DFT results

formula, symmetry, method, remark, result
PtPdZr2, Pmn21, r²SCAN, -, field gradient Vzz (Pt) 25.2 ×10²¹ V/m²; field gradient's asymmetry (Pt) 0.08
tetragonal Zr3Te(100) deposited on rock-salt magnesium oxide (100), -, r2SCAN+rVV10 with HSE06 band edges, this method failed a lab check: a barrier's change between two metals on one substrate, electron barrier 2.12 eV